With harmonic transition-state theory on r2SCAN+rVV10//rev-vdW-DF2, we obtain for the reaction MoO2(acac)2* + O* → MoO2(CH3C(O)CC(CH3)O)(acac)* + OH* on Mo(110) (acac: acetylacetonate) (remark: the same calculation in rev-vdW-DF2 missed its lab check on barriers; close to its periodic image, so may depend on the cell's size) a log10 of the backward rate constant in s⁻¹ (300 °C, per site at unit coverages) of 1.7. With harmonic transition-state theory on r2SCAN+rVV10//rev-vdW-DF2, we obtain for the reaction SiHI* → SiI* + H* on Si-terminated hexagonal MoSi2(10-11) (remark: the same calculation in rev-vdW-DF2 missed its lab check on barriers; no saddle was found on the path) a log10 of the backward rate constant in s⁻¹ (300 °C, per site at unit coverages) of 7.7. With harmonic transition-state theory on rev-vdW-DF2, we obtain for Ru(CO)3(a) → Ru(CO)2(a) + CO(a) on the ruthenium (10-11) surface (remark: this method missed its lab check on barriers; the barrier may be too low, as DFT didn't follow the whole path; an earlier saddle may be higher) a log10 of the backward rate constant in s⁻¹ (300 °C, per site at unit coverages) of 6.6. With harmonic transition-state theory on RPBE//rev-vdW-DF2, we obtain for SiH2Cl2* → SiHCl2* + H* on Si-terminated C54-TiSi2(111) (8.8 preadsorbed Si/nm²) (lateral cell area: 1.36 nm²) a log10 of the backward rate constant in s⁻¹ (300 °C, per site at unit coverages) of -0.2 and a log10 of the reaction probability per collision from the gas (300 °C) of -14.6.